First-principles data

Formula  Symmetry  System  Functional  Result
SrYScTe4  P2/m  -  SevenNet-0 (machine-learned potential)  formation energy -1.48 eV per atom
AlCu2BS4  No. 82  ε_biax = -0.8% in the (001) plane  DFT (PBEsol)  volume 15.7 Å³ per atom